Calculated properties

GGA-PBE run on PbSn3O8 (space group Cmmm, no. 65) finished: lowest optical phonon at the zone centre (negative if imaginary) = 87.88 cm⁻¹
revPBE+D3(BJ)-ATM run on ordered Sc0.5In0.5N (space group P3m1, no. 156), under biaxial strain of -3% in the (0001) plane finished: static permittivity = 12
GGA-PBEsol run on ordered Sn0.5Ge0.5O2 (space group P21/c, no. 14), under biaxial strain of -1.6% in the (001) plane finished: lowest optical phonon at the zone centre (negative if imaginary) = 34.37 cm⁻¹
PET-OMAD-S (machine-learned potential) run on body-centered cubic Mo, under biaxial strain of +2.4% in the (001) plane finished: energy relative to the unstrained cell = 24.24 meV/atom, mean in-plane stress, positive in tension = 10.32 GPa